Computed values

The initial uptake of MoF6 with no inhibitor on Si0.5Ge0.5(100)-(2×1), with one H on each dimer atom versus amorphous Si3N4 with 4.3 NH2 and 4.3 NH per nm² (gas-phase precursor at a pressure of 10 Pa) was studied in transition-state theory on rev-vdW-DF2//r²SCAN+rVV10 (no better than guessing on published processes) (remark: this method missed its lab check on sticking probabilities; first steps on ideal surfaces, not a film's selectivity; one patch of a glass that a learned potential made; the limits are for a further step that takes 1 s or no time; the slab has a lower form; this approach missed its lab check on selectivity; uptake on H-terminated SiGe may be too high), where its lower-bound Δlog₁₀(uptake rate) at 250 °C (H-terminated SiGe minus Si3N4) equals -7.7, its lower-bound Δlog₁₀(uptake rate) at 400 °C (H-terminated SiGe minus Si3N4) equals -5.3, its upper limit at 250 °C of the common logarithm of the rate of uptake on SiGe with H termination normalised to that on Si3N4 equals -5.8 and its upper limit at 400 °C of the common logarithm of the rate of uptake on SiGe with H termination normalised to that on Si3N4 equals -4.1.